Q: What does HSE06 + SOC give for holes in CsBePO4 (space group Pnma)?
A: The maximum PF/τ at 300 K is 13 ×10¹⁰ W/(m K² s), the maximum PF/τ at 600 K is 22 ×10¹⁰ W/(m K² s) and the maximum PF/τ at 900 K is 27 ×10¹⁰ W/(m K² s).

Task: estimate the HSE06 + SOC result for n-type carriers in Ga2S4Zn (space group P-42m).
Answer: maximum power factor divided by relaxation time at 300 K with a Seebeck coefficient magnitude of at least 100 μV/K 1.9 ×10¹⁰ W/(m K² s), maximum power factor divided by relaxation time at 600 K with a Seebeck coefficient magnitude of at least 100 μV/K 7.3 ×10¹⁰ W/(m K² s) and maximum power factor divided by relaxation time at 900 K with a Seebeck coefficient magnitude of at least 100 μV/K 30 ×10¹⁰ W/(m K² s)

Task: estimate the HSE06 + SOC result for valence-band holes in β-BrHfN.
Answer: maximum PF/τ at 300 K 5.0 ×10¹⁰ W/(m K² s), maximum PF/τ at 600 K 12 ×10¹⁰ W/(m K² s) and maximum PF/τ at 900 K 18 ×10¹⁰ W/(m K² s)

Task: estimate the HSE06 + SOC result for n-type carriers in CdCu4S8Sn2Zn (space group P-42m).
Answer: maximum PF/τ at 300 K 1.6 ×10¹⁰ W/(m K² s), maximum PF/τ at 600 K 5.6 ×10¹⁰ W/(m K² s) and maximum PF/τ at 900 K 13 ×10¹⁰ W/(m K² s)

Task: estimate the r²SCAN + SOC result for valence-band holes in AgDyTe2 (space group P-421m) (remark: The undoped crystal's own electrons and holes change the coefficient by 10 μV/K or more up to 10¹⁸ per cm³ at 900 K, and the second set's often at heavier doping and lower temperature too. Those values hang on the gap, and on giving electrons and holes the same relaxation time. r2SCAN usually makes a gap too narrow. In the DFT code and without spin-orbit coupling, HSE06 gives these bands a gap of 1.42 eV).
Answer: maximum PF/τ at 300 K 6.1 ×10¹⁰ W/(m K² s), maximum PF/τ at 600 K 24 ×10¹⁰ W/(m K² s) and maximum PF/τ at 900 K 48 ×10¹⁰ W/(m K² s)

Task: estimate the r²SCAN + SOC result for holes in Sr2PtTeO6 (space group C2/m).
Answer: maximum PF/τ at 300 K 12 ×10¹⁰ W/(m K² s), maximum PF/τ at 600 K 20 ×10¹⁰ W/(m K² s) and maximum PF/τ at 900 K 23 ×10¹⁰ W/(m K² s)

Task: estimate the r²SCAN + SOC result for electrons in zinc-blende AlP (space group F-43m).
Answer: maximum power factor divided by relaxation time at 900 K with a Seebeck coefficient magnitude of at least 100 μV/K 44 ×10¹⁰ W/(m K² s)

Task: estimate the r²SCAN + SOC result for valence-band holes in BiLaO6Sr2 (space group P21/c).
Answer: maximum PF/τ at 300 K 12 ×10¹⁰ W/(m K² s), maximum PF/τ at 600 K 23 ×10¹⁰ W/(m K² s) and maximum PF/τ at 900 K 28 ×10¹⁰ W/(m K² s)

Task: estimate the r²SCAN + SOC result for n-type carriers in F2OTe (space group P21).
Answer: maximum PF/τ at 300 K 5.8 ×10¹⁰ W/(m K² s), maximum PF/τ at 600 K 12 ×10¹⁰ W/(m K² s) and maximum PF/τ at 900 K 16 ×10¹⁰ W/(m K² s)

Task: estimate the r²SCAN + SOC result for valence-band holes in FeSe2 (space group Pa-3) (remark: The undoped crystal's own electrons and holes change the coefficient by 10 μV/K or more up to 10¹⁸ per cm³ at 300 K, up to 10²⁰ at 600 K and up to 10²¹ at 900 K, and the second set's often at heavier doping and lower temperature too. Those values, of which some even have their sign reversed, hang on the gap, and on giving electrons and holes the same relaxation time. r2SCAN usually makes a gap too narrow. HSE06 gives these bands a gap of 1.55 eV; The holes are so heavy that they may hop rather than move in bands, which the calculation assumes).
Answer: maximum PF/τ at 300 K 19 ×10¹⁰ W/(m K² s), maximum PF/τ at 600 K 22 ×10¹⁰ W/(m K² s) and maximum PF/τ at 900 K 20 ×10¹⁰ W/(m K² s)

Q: What does r²SCAN + SOC give for valence-band holes in Be2N3P (space group Cmc21)?
A: The maximum power factor divided by relaxation time at 300 K with a Seebeck coefficient magnitude of at least 100 μV/K is 8.2 ×10¹⁰ W/(m K² s).

Task: estimate the r²SCAN + SOC result for holes in Ag2TeF6 (space group P42/mnm).
Answer: maximum PF/τ at 300 K 13 ×10¹⁰ W/(m K² s), maximum PF/τ at 600 K 24 ×10¹⁰ W/(m K² s) and maximum PF/τ at 900 K 32 ×10¹⁰ W/(m K² s)

Q: What does HSE06 + SOC give for n-type carriers in Ag2BaGeSTe3 (space group P1)?
A: The maximum PF/τ at 300 K is 4.1 ×10¹⁰ W/(m K² s), the maximum PF/τ at 600 K is 11 ×10¹⁰ W/(m K² s) and the maximum PF/τ at 900 K is 17 ×10¹⁰ W/(m K² s).

Q: What does HSE06 + SOC give for n-type carriers in AgBHg2Se4 (space group I-4)?
A: The maximum PF/τ at 300 K is 1.1 ×10¹⁰ W/(m K² s), the maximum PF/τ at 600 K is 3.0 ×10¹⁰ W/(m K² s) and the maximum PF/τ at 900 K is 8.3 ×10¹⁰ W/(m K² s).

Q: What does HSE06 + SOC give for electrons in Hg4Te3Se (space group Pmn21)?
A: The maximum PF/τ at 300 K is 0.80 ×10¹⁰ W/(m K² s), the maximum PF/τ at 600 K is 2.1 ×10¹⁰ W/(m K² s) and the maximum PF/τ at 900 K is 4.0 ×10¹⁰ W/(m K² s).

Q: What does r²SCAN + SOC give for holes in Zn3V2O8 (space group Cmce)?
A: The maximum PF/τ at 300 K is 8.8 ×10¹⁰ W/(m K² s), the maximum PF/τ at 600 K is 21 ×10¹⁰ W/(m K² s) and the maximum PF/τ at 900 K is 27 ×10¹⁰ W/(m K² s).

Task: estimate the r²SCAN + SOC result for valence-band holes in Cu3S2Se2V (space group Cmm2) (remark: The undoped crystal's own electrons and holes change the coefficient by 10 μV/K or more up to 10¹⁸ per cm³ at 900 K, and the second set's often at heavier doping and lower temperature too. Those values hang on the gap, and on giving electrons and holes the same relaxation time. r2SCAN usually makes a gap too narrow. HSE06 gives these bands a gap of 1.77 eV).
Answer: maximum power factor divided by relaxation time at 300 K with a Seebeck coefficient magnitude of at least 100 μV/K 15 ×10¹⁰ W/(m K² s)

Q: What does r²SCAN + SOC give for valence-band holes in As4HgMgSn2 (space group I-4) (remark: The undoped crystal's own electrons and holes change the coefficient by 10 μV/K or more up to 10¹⁸ per cm³ at 300 K, up to 10¹⁹ at 600 K and up to 10²⁰ at 900 K, and the second set's often at heavier doping and lower temperature too. Those values, of which some even have their sign reversed, hang on the gap, and on giving electrons and holes the same relaxation time. r2SCAN usually makes a gap too narrow. HSE06 gives these bands a gap of 0.41 eV)?
A: The maximum power factor divided by relaxation time at 300 K with a Seebeck coefficient magnitude of at least 100 μV/K is 7.0 ×10¹⁰ W/(m K² s) and the maximum power factor divided by relaxation time at 600 K with a Seebeck coefficient magnitude of at least 100 μV/K is 30 ×10¹⁰ W/(m K² s).

Task: estimate the r²SCAN + SOC result for n-type carriers in chalcopyrite GeMgP2.
Answer: maximum power factor divided by relaxation time at 600 K with a Seebeck coefficient magnitude of at least 100 μV/K 35 ×10¹⁰ W/(m K² s)

Q: What does HSE06 + SOC give for n-type carriers in CdCN3H6I3 (space group Cc)?
A: The maximum power factor divided by relaxation time at 300 K with a Seebeck coefficient magnitude of at least 100 μV/K is 2.7 ×10¹⁰ W/(m K² s), the maximum power factor divided by relaxation time at 600 K with a Seebeck coefficient magnitude of at least 100 μV/K is 7.9 ×10¹⁰ W/(m K² s) and the maximum power factor divided by relaxation time at 900 K with a Seebeck coefficient magnitude of at least 100 μV/K is 20 ×10¹⁰ W/(m K² s).

Q: What does HSE06 + SOC give for valence-band holes in BaF10Te2 (space group C2/c)?
A: The maximum PF/τ at 300 K is 18 ×10¹⁰ W/(m K² s), the maximum PF/τ at 600 K is 21 ×10¹⁰ W/(m K² s) and the maximum PF/τ at 900 K is 21 ×10¹⁰ W/(m K² s).

Task: estimate the HSE06 + SOC result for n-type carriers in N6Ta3Y (space group P21/m).
Answer: maximum PF/τ at 300 K 5.0 ×10¹⁰ W/(m K² s), maximum PF/τ at 600 K 12 ×10¹⁰ W/(m K² s) and maximum PF/τ at 900 K 18 ×10¹⁰ W/(m K² s)

Task: estimate the HSE06 + SOC result for valence-band holes in dmitryivanovite (Al2CaO4) (remark: The holes are so heavy that they may hop rather than move in bands, which the calculation assumes).
Answer: maximum PF/τ at 300 K 1.8 ×10¹⁰ W/(m K² s), maximum PF/τ at 600 K 2.6 ×10¹⁰ W/(m K² s) and maximum PF/τ at 900 K 3.4 ×10¹⁰ W/(m K² s)

Q: What does r²SCAN + SOC give for n-type carriers in AlCuSeTe (space group Cc)?
A: The maximum power factor divided by relaxation time at 300 K with a Seebeck coefficient magnitude of at least 100 μV/K is 1.5 ×10¹⁰ W/(m K² s).